First-principles data

CoSi2 [Fm-3m], Ag migration by the vacancy mechanism, on Co's site, paired with a vacancy of Co, rich limits set by the pure elements or spontaneous vacancies, ignoring other compounds / RPBE on r2SCAN geometries (remark: the same calculation in r2SCAN missed its lab check; an upper bound; diffusion in real samples may be far faster) / activation energy of diffusion with equilibrium vacancies (Co-rich) 4.02 eV / activation energy of diffusion with equilibrium vacancies (Si-rich) 2.78 eV
cubic-derived (Fm-3m) HfO2 (111) film with 4 layers of metal ions and vacuum on both sides, bare, held to its symmetry / r2SCAN+rVV10 (remark: the same calculation in HSE06 missed its lab check; keeps its phase only while its symmetry is held; the k-mesh can miss a band edge) / ionisation energy (from the bulk band edge, mean of both faces) 7.17 eV
the gas-phase dissociation Ti(NH2)2 → Ti(NH2) + NH2 / ωB97M-V//ωB97X-D3(BJ) (remark: not checked against measurements) / bond dissociation energy at 0 K 4.03 eV
β-Si3N4(0001), surface coverage 6.0 NH2 nm⁻² and 6.0 NH nm⁻², reaction N-H* + Hf(OtBu)4 → N-Hf(OtBu)3* + tBuOH (first ligand exchange), 1.50 nm² cell / HSE06-D3(BJ)//r2SCAN+rVV10 (remark: r2SCAN+rVV10 missed its lab check on barriers) / activation barrier (from the adsorbed state) 0.89 eV / transition-state energy (relative to the separated reactants) -0.11 eV / reverse barrier (from the adsorbed products) 0.41 eV / overall barrier (largest rise from any state to a later one, desorption included) 0.89 eV
GaInZnO4 [No. 160], Y atom occupying an In lattice site (Y(In)) / r2SCAN with HSE06 band edges (remark: a further charge may be stable) / only stable charge 0.00 e
the reaction cyclo[BBB]* → BBB* on Ru(10-15) / r2SCAN+rVV10//rev-vdW-DF2 (remark: not checked against measurements) / reaction energy (each species adsorbed separately) -0.53 eV
HBr/In2O3(111) (bixbyite phase, coverage 6.8 nm⁻², clean starting surface), reaction HBr(g) → HBr(surface, split or whole), 1.78 nm² cell / r2SCAN+rVV10 (remark: not checked against measurements; a rebuilt layer, which a real surface needn't reach) / mean reaction energy (from zero up to this coverage) -1.85 eV / mean reaction energy (from 5.1 per nm² up to this coverage) -1.40 eV
gas-phase DEA channel CF3NO + e⁻ → CF3 + NO⁻, parent molecule: trifluoronitrosomethane / ωB97M-V//ωB97X-D3(BJ) (remark: not checked against measurements) / thermochemical threshold energy at 0 K 1.63 eV
α-cristobalite SiO2(101) with 2.4 OSiMe3 and 2.4 OH per nm², Hf atom (bonded to 4 Br, and to O of the surface) of intact adsorbed HfBr4, coverage 0.61 per nm² / HSE06 ΔSCF on r2SCAN+rVV10 geometries (remark: its lab check passed, but had no case like this; one of several forms of this termination; its calibration, in a metal, may not carry over; less sure for a transition metal in a compound) / core-level Hf 4f7/2 binding energy (from the vacuum level of the adsorbate-free surface, calibrated to one measured line) 22.48 eV
hydroxylated (-111) surface of monoclinic ZrO2 with 4.5 bridging OH groups per nm², band of the O-H stretch of OH bonded to two Zr (5 modes per cell) at the reacting site before the step O-H* + HfCl4 → O-HfCl3* + HCl, 1.3 nm² cell / PBEsol (remark: not checked against measurements; rough, from few k-points) / infrared intensity (per cell, summed over both in-plane directions) 120 km/mol
MgO [Fm-3m], C on O's site, charge -2, Oh symmetry, local vibrational mode: the only one, 3-fold degenerate / r2SCAN / share of the mode's kinetic energy (on a Mg 2.06 Å from the defect's C, the 6th highest in share of 6 such) 0.02
fcc Rh(111) / 1 atomic plane of bcc Mo(110) / fcc Rh(111) junction, listed from the bottom up, matched at 6:5:6 surface cells, strained by up to 3%, each crystal's close-packed rows turned from the last one's by 19° then 19°, the two leads twinned / RPBE (remark: the same calculation in r2SCAN missed its lab check; an idealized interface; a layer is distorted or partly rebuilt) / work of adhesion (between the Mo and the upper Rh) 4.87 J/m²
BN [No. 216], γ-line for a rigid shift of 1/6[11-2] on the (111) plane, in the glide set, with 10×10²⁰ free holes per cm³ / r2SCAN (remark: not checked against measurements) / unstable stacking fault energy (relaxed only along the normal) 3094 mJ/m² / fraction of the slip at the energy's maximum (relaxed only along the normal) 0.5 / greatest restoring stress (relaxed only along the normal) 65.56 GPa / fault energy after the whole slip (relaxed only along the normal) 203 mJ/m²
single gas-phase pair of neutral He and Se atoms, lowest electronic state found, relative to the separate atoms / scalar-relativistic ωB97M-V (remark: not checked against measurements) / interaction energy (0.7 Å apart) 56.09 eV / interaction energy (0.8 Å apart) 32.95 eV / interaction energy (0.9 Å apart) 19.59 eV / interaction energy (1 Å apart) 11.86 eV / interaction energy (1.1 Å apart) 7.389 eV / interaction energy (1.2 Å apart) 4.796 eV
gaseous CF3C≡CH, name: 3,3,3-trifluoropropyne / binary-encounter-Bethe (BEB) theory on Hartree-Fock orbitals with an ωB97M-V threshold (remark: not checked against measurements) / total electron-impact ionization cross section at 100 eV 7.63 Å² / total electron-impact ionization cross section at 200 eV 6.79 Å² / total electron-impact ionization cross section at 500 eV 4.38 Å² / total electron-impact ionization cross section at 1000 eV 2.77 Å²
Hf0.5Zr0.5O2 in the antipolar Pbca structure with a cation-site Ti doping level of 6.25%, clamped to the polar phase's (001) plane at 0% biaxial strain, in its own lowest orientation, one quasi-random Hf15Zr15Ti2O64 cell / PBEsol (remark: not checked against measurements) / energy relative to the polar Pca21 film -10.2 meV per formula unit